1. α-cristobalite SiO2(101) with 4.9 single silanols per nm², band of the O-H stretch of OH bonded to Si (2 modes per cell) at the reacting site after the step Hf-O-H* + HfCl4 → Hf-O-HfCl3* + HCl (earlier: HfCl4 binds at O-H and loses Cl as HCl, then H2O replaces the grafted group's Cl with OH, releasing HCl (three times)), 1.6 nm² cell: PBEsol (remark: the product may have lower forms) mean length of the stretching bonds 0.976 Å